According to LAK on r2SCAN geometries, an In atom (bonded to 5 O at 2.09 to 2.16 Å) (the higher in coupling of 2 such) in amorphous In-Zn oxide (In:Zn = 5:1) (defect-free, quenched sample 4) (remark: such values missed their lab check, which had only other elements; a learned potential made the glass) has a ¹¹⁵In quadrupolar coupling constant C_Q of 217 MHz.